Calculated properties

Compound, Case, Theory, Remark, Result
SiCl4 adsorbate on Si–CH3-functionalized α-cristobalite SiO2(101) (Si–CH3: 4.9 nm⁻²), "molecular adsorption, coverage 0.61 nm⁻²", ωB97M-V//r2SCAN+rVV10, not checked against measurements, binding energy to the surface (negative if bound) -0.35 eV
"SiCl4 on F-terminated monoclinic HfO2(-111), 18.3 F per nm²", "molecular adsorption, coverage 0.76 nm⁻²", r2SCAN+rVV10, "not checked against measurements; the surface is metastable, as it has a lower form", binding energy to the surface (negative if bound) -0.46 eV
amorphous InGaZnO4, "In atom (bonded to 5 O; 2.57 Å from the defect) at interstitial H (charge +1; as a hydroxyl; nearest metals In at 2.6 Å, Ga at 2.7 Å, Zn at 2.7 Å, Zn at 2.8 Å and Ga at 3.0 Å)", r²SCAN, "not checked against measurements; a learned potential made the glass; without the cell's charged background, about 0.2 eV higher per unit of positive charge; with the core hole its sign may differ", initial-state indium 1s core-electron binding energy minus its mean value in the film without defects 0.30 eV; initial-state In 1s core-level shift (CLS) from the same atom's binding energy in the pristine structure 0.04 eV
a-HfSiO4, "one H2O molecule, most stable site in a single supercell, center 2.52 Å from the nearest unperturbed host atom, shortest guest–host distance d(H–O) = 2.16 Å, static", r2SCAN+rVV10, "a learned potential made the glass; for the intact gas, which may also react with the glass", "rigid-host harmonic ω_max of the guest 3720 cm⁻¹; 2nd highest harmonic normal-mode frequency of the gas species with the glass network fixed 3570 cm⁻¹; ω_harm of the guest (3rd highest mode, fixed host) 1620 cm⁻¹; harmonic wavenumber ν̃ of the 4th highest guest mode in a rigid glass matrix 600 cm⁻¹; harmonic wavenumber ν̃ of the 5th highest guest mode in a rigid glass matrix 500 cm⁻¹; harmonic wavenumber ν̃ of the 6th highest guest mode in a rigid glass matrix 390 cm⁻¹"